r²SCAN predicts that melt-quenched amorphous tin indium silicon oxide (Sn0.8In0.12Si0.08O1.94) (remark: a learned potential made the glass) has a static dielectric constant of 14.0.
r²SCAN gives melt-quenched amorphous silicon barium oxide (Ba/(Si+Ba) = 0.32) (remark: a learned potential made the glass) a static dielectric constant of 8.19.
r²SCAN predicts that melt-quenched amorphous tantalum hafnium silicon oxide (Hf/(Ta+Hf+Si) = 0.2, Si/(Ta+Hf+Si) = 0.11) (remark: a learned potential made the glass) has a static dielectric constant of 17.6.
r²SCAN predicts that melt-quenched amorphous indium silicon tungsten oxide (Si/(In+Si+W) = 0.21, W/(In+Si+W) = 0.15) (remark: a learned potential made the glass) has a static dielectric constant of 15.7.
r²SCAN gives melt-quenched amorphous aluminum titanium lanthanum oxide (Ti/(Al+Ti+La) = 0.38, La/(Al+Ti+La) = 0.22) (remark: a learned potential made the glass) a static dielectric constant of 17.1.
r²SCAN predicts that amorphous Sn56Zn44 oxide (remark: a learned potential made the glass) has a static dielectric constant of 14.6.
r²SCAN predicts that melt-quenched amorphous tantalum hafnium oxide (Hf/(Ta+Hf) = 0.46) (remark: a learned potential made the glass) has a static dielectric constant of 18.8.
r²SCAN gives melt-quenched amorphous aluminum silicon germanium lithium oxide (Si/(Al+Si+Ge+Li) = 0.29, Ge/(Al+Si+Ge+Li) = 0.25, Li/(Al+Si+Ge+Li) = 0.1) (remark: a learned potential made the glass) a static dielectric constant of 6.15.
r²SCAN predicts that melt-quenched amorphous Se-As-Sb (34 at.% As and 27 at.% Sb, balance Se) (remark: a learned potential made the glass) has a static dielectric constant of 22.5.
r²SCAN predicts that melt-quenched amorphous indium magnesium zinc gallium oxide (Mg/(In+Mg+Zn+Ga) = 0.3, Zn/(In+Mg+Zn+Ga) = 0.25, Ga/(In+Mg+Zn+Ga) = 0.11) (remark: a learned potential made the glass) has a static dielectric constant of 12.9.
r²SCAN predicts that melt-quenched amorphous Zr-Ti-O (cation ratio Zr:Ti = 63:37) (remark: a learned potential made the glass) has a static dielectric constant of 25.0.
r²SCAN gives melt-quenched amorphous silicon aluminum oxide (Al/(Si+Al) = 0.44) (remark: a learned potential made the glass) a static dielectric constant of 5.10.
r²SCAN gives melt-quenched amorphous lanthanum hafnium niobium oxide (Hf/(La+Hf+Nb) = 0.33, Nb/(La+Hf+Nb) = 0.15) (remark: a learned potential made the glass) a static dielectric constant of 22.1.
r²SCAN gives melt-quenched amorphous SiAlCaON (26.8 at.% Si, 13 at.% Al, 2.1 at.% Ca, 24.4 at.% O and 33.7 at.% N) (remark: a learned potential made the glass) a static dielectric constant of 7.97.
r²SCAN predicts that melt-quenched amorphous aluminum lanthanum tantalum oxide (La/(Al+La+Ta) = 0.36, Ta/(Al+La+Ta) = 0.15) (remark: a learned potential made the glass) has a static dielectric constant of 16.3.
r²SCAN predicts that melt-quenched amorphous aluminum tantalum oxide (Ta/(Al+Ta) = 0.42) (remark: a learned potential made the glass) has a static dielectric constant of 12.0.
r²SCAN gives melt-quenched amorphous Se-S-Ge (31 at.% S and 8 at.% Ge, balance Se) (remark: a learned potential made the glass) a static dielectric constant of 7.02.
r²SCAN gives melt-quenched amorphous indium zinc hafnium oxide (Zn/(In+Zn+Hf) = 0.38, Hf/(In+Zn+Hf) = 0.11) (remark: a learned potential made the glass) a static dielectric constant of 15.9.
r²SCAN gives melt-quenched amorphous tantalum magnesium hafnium oxide (Ta0.82Mg0.12Hf0.06O2.29) (remark: a learned potential made the glass) a static dielectric constant of 16.4.
r²SCAN gives melt-quenched amorphous silicon boron lithium oxide (B/(Si+B+Li) = 0.25, Li/(Si+B+Li) = 0.09) (remark: a learned potential made the glass) a static dielectric constant of 4.24.
r²SCAN predicts that melt-quenched amorphous titanium aluminum oxide (Al/(Ti+Al) = 0.3) (remark: a learned potential made the glass) has a static dielectric constant of 20.5.
r²SCAN predicts that melt-quenched amorphous boron aluminum silicon oxide (Al/(B+Al+Si) = 0.29, Si/(B+Al+Si) = 0.2) (remark: a learned potential made the glass) has a static dielectric constant of 4.96.
r²SCAN predicts that amorphous Y63Sc21Zr9Hf7 oxide (remark: a learned potential made the glass) has a static dielectric constant of 18.2.
r²SCAN gives melt-quenched amorphous SiN1.222 (density 2.895 g/cm³) (remark: a learned potential made the glass) a static dielectric constant of 8.92.